DFT results

La4PdCuO8 [C2/m] | PBE | mean distance from the Cu site to its 6 nearest neighbours 2.102 Å
manganese copper fluoride (Mn$_3$CuF$_8$) [P2/m] | PBEsol | mean distance from the Cu site to its 6 nearest neighbours 2.087 Å